| formula | space group | system | method | remark | result | experimental value |
|---|---|---|---|---|---|---|
| VCr3B3C | Amm2 | (010) face, 4.4 Å thick film | DFT-PBEsol | doubtful | D(E) averaged from about 0.2 eV below to about 0.2 eV above EF 1.030 states/eV per atom | - |
| molybdenum dioxide (MoO2) | - | (100)-oriented slab, ~9 Å thick | DFT-PBEsol | doubtful: the run may have ended in a false, metastable or unconverged electronic or spin state | D(E) averaged from about 0.2 eV below to about 0.2 eV above EF 0.869 states/eV per atom; spin polarization near the Fermi level 26.72 %; largest on-site spin moment 0.929 μ_B | - |
| TaNbCN | Imm2 | (100) face, 6.0 Å thick film | DFT-PBEsol | - | work function 3.88 eV | - |
| Mo3S4SeTe | Cm | sheet, 2 layers | r2SCAN+D3(BJ) | doubtful | EA 3.87 eV | - |
| ordered Zr0.5Ti0.5O2 | Pmc2_1 | N substituting for O (next to 1 Ti and 2 Zr), 1 out of 16 | RPBE | - | net spin magnetization integrated over the cell 1 μ_B; largest on-site spin moment 0.731 μ_B | - |
| ordered Si1.5Ge1.5N4 | Pm | Al substituting for Ge (site 3 of 3), 16.7% Al-doped | DFT-PBEsol | - | length of lattice vector a 7.819 Å; unit cell dimension b 2.988 Å; lattice parameter c 7.857 Å; doped-site bond distance d_avg, averaged over the 4 nearest neighbours 1.837 Å; lattice volume change on a per-atom basis 0.267 % | - |
| Ge3STe2 | Cm | - | DFT-PBEsol | - | length of lattice vector a 7.202 Å; unit cell dimension b 4.042 Å; lattice parameter c 9.785 Å | - |
| Ag3Bi | Pm-3m | - | DFT (LDA) | doubtful | D(E) averaged from about 0.4 eV below to about 0.4 eV above EF 0.319 states/eV per atom | - |
| ordered Ge0.5Si0.5O2 | P2_1 | (001) face, 14.3 Å thick film | HSE06@PBE | - | calculated electronic band gap 4.49 eV | - |
| Cd6TeSSe4 | Cm | - | hybrid DFT (HSE06) | - | calculated electronic band gap 1.32 eV | - |
| NbMoSe3Te | P3m1 | - | LAK | - | D(E) averaged from about 0.4 eV below to about 0.4 eV above EF 0.408 states/eV per atom | - |
| SnGeBi4Te8 | C2/m | 2D slab, 2 ML | rev-vdW-DF2 | - | effective mass of electrons 0.10 m_0 | - |
| zinc-blende InP | F-43m | (110) surface, 12.6 Å film | HSE06@PBE | - | IP 5.58 eV | ionisation energy = 5.69 eV (zincblende, (110) face, 300 K, photoemission) |
| RuCu2Al6 | P-3m1 | (10-10) face, 10.6 Å thick film | DFT (r2SCAN) | - | calculated electronic band gap 0.00 eV | - |
| GeSi2O6 | C222 | - | DFT-PBEsol | - | length of lattice vector a 5.143 Å; unit cell dimension b 9.048 Å; lattice parameter c 5.669 Å; D_calc 2.830 g cm⁻³; average nearest-neighbor distance ⟨dNN⟩ 1.630 Å; avg. distance from Ge to its 4 NNs 1.731 Å | - |
| Mo | Im-3m | Cr substituting for Mo, 1 in 32 | MACE-MPA-0 (machine-learned potential) | - | ΔE_sub 0.30 eV | - |
| ordered Si0.5Sn0.5 | P6_3/mmc | (11-20) face, 3.8 Å thick film | PET-OMat-S (machine-learned potential) | - | surface energy per unit area 0.50 J/m² | - |
| CuInSTe | R3m | Ni substituting for Cu, 1 out of 7 | DFT-PBEsol | - | ΔE_sub 0.01 eV | - |
| ordered InTe0.5Se0.5 | Cm | 2D slab, 2 ML | r2SCAN+rVV10 | - | harmonic mean of the directional hole effective masses 2.314 m_0 | - |
| magnesium metagermanate (MgGeO3) | R32 | neutral native O interstitial, supercell size: 40 atoms, reference: pure elements | MACE-MPA-0 (machine-learned potential) | - | ΔEf 2.09 eV | - |
| Sn3SiGe2C2 | P3m1 | - | DFT-PBEsol | - | D(E) averaged from about 0.4 eV below to about 0.4 eV above EF 0.211 states/eV per atom | - |
| SnSb2Te4 | R-3m | 2D slab, 1-layer-thick film | rVV10 | - | EA 4.48 eV | - |
| cubic lithium sulfide | - | (111) face, 9.9 Å thick film | DFT-PBEsol | - | EA 1.13 eV | - |
| Si5C2Ge3 | R3m | - | revPBE | - | D(E) averaged from about 0.4 eV below to about 0.4 eV above EF 0.144 states/eV per atom | - |